When a 2D slab of 2H-WTe2 (2L) is calculated with optB88-vdW, the cleavage energy Ecl is 0.40 J/m².
When WSSe [P-3m1, no. 164] is calculated with rev-vdW-DF2, the me* is 0.53 m0.
When SnSiGe4N8 [C2/m] is calculated with RPBE, the directionally averaged hole effective mass (harmonic mean) is 0.791 m0.
When YRu2Si2(100) surface [I4/mmm, no. 139] (t_film = 8.3 Å) is calculated with PBEsol, the work function is 4.49 eV.
When Ge-I is calculated with PET-OMAD-S (machine-learned potential), the longitudinal wave speed cL in a polycrystal is 4.681 km/s, the transverse elastic wave velocity in the polycrystal is 2.731 km/s and the Debye temperature derived from elastic moduli is 318.0 K. Measurements on it find a longitudinal speed of sound of 5.295 km/s (cubic, 0 K), a transverse speed of sound of 3.1 km/s (293 K) and a Debye temperature of 366 K.
We ran MACE-MPA-0 (machine-learned potential) on CdZnTe2(11-20) surface [R3m, no. 160] (t_film = 8.9 Å) and found that its specific surface energy is 0.15 J/m².
When the (110) surface of HfSiO4 [I41/amd] (9.4 Å film) is calculated with PBE, the average nearest-neighbor distance is 1.727 Å, the film thickness t from the outermost nuclear positions is 8.930 Å and the min. internuclear distance is 1.630 Å.
When oxygen at the nitrogen position (site 2 of 2) in δ-MoN [P63mc, no. 186] (1 of 16 replaced) is calculated with PBEsol, the DOS within ~0.4 eV of EF is 0.381 states/eV per atom.
We ran rVV10 on neutral platinum on the selenium site (next to 1 Pt and 2 Sn) in SnPt3S4Se4 [P2/m, no. 10] (24-site supercell, all Δμ = 0 relative to the elemental phases) and found that its E_f is 1.01 eV.
When SiGeO4(100) surface [Cmmm, no. 65] (t_film = 9.2 Å) is calculated with PBE, the calculated electronic band gap is 2.21 eV.
We ran r2SCAN on Sc3AlIn2N6 [Cm] and found that its me* is 0.52 m0.
We ran r2SCAN on arsenic at the tellurium position (site 3 of 7) in GeSc2Sb2Te7 [P3m1, no. 156] (1 of 21 replaced) (remark: doubtful: it includes the strain energy of another functional's geometry) and found that its ΔE_sub is 1.71 eV.
We ran LDA on a neutral O vacancy (site 1 of 5) in LaP3O9 [C2221] (26-atom cell, from the pure elements) (remark: doubtful: it includes the strain energy of another functional's geometry) and found that its E_f is 4.59 eV.
We ran PBEsol on the (010) surface of HfTiN2 [Pmmn] (8.7 Å film) and found that its work function is 2.45 eV.
When TiSi2O6 [C2, no. 5] is calculated with GW (G₀W₀@PBE), the calculated electronic band gap is 7.22 eV.
We ran r2SCAN on Mg3Hg2S2Te3 [Cm, no. 8] and found that its directionally averaged hole effective mass (harmonic mean) is 0.520 m0.
When BiSbSeTe2 [P2/m, no. 10] is calculated with PBE+D3(BJ), the volume per atom is 30.6 Å³/atom.
We ran r2SCAN on Si2Ge3C7 [Cm, no. 8] and found that its DOS within ~0.4 eV of EF is 0.110 states/eV per atom.
We ran PBEsol on Si9C(100) surface [Imm2, no. 44] (t_film = 7.3 Å) and found that its work function is 4.88 eV.
We ran revTPSS on LaY3Se4 [Pm-3m, no. 221] and found that its DOS within ~0.4 eV of EF is 0.514 states/eV per atom.
When SrCd2PSb(11-20) surface [P3m1, no. 156] (t_film = 9.0 Å) is calculated with PBEsol, the electron affinity (EA) is 3.56 eV.
We ran PET-OMat-S (machine-learned potential) on WMoN2 [P3m1, no. 156] (remark: without LO-TO splitting) and found that its highest phonon wavenumber at q = 0 (without LO–TO splitting) is 671 cm-1.
When InGaP2(11-20) surface [P3m1, no. 156] (t_film = 8.0 Å) is calculated with PBEsol+D3 (remark: doubtful: it includes the strain energy of another functional's geometry), the specific surface energy is 0.79 J/m².
We ran PBE on the (001) surface of SiGe [C2/c] (5.6 Å film, hydrogen-capped) and found that its ionization energy is 5.28 eV.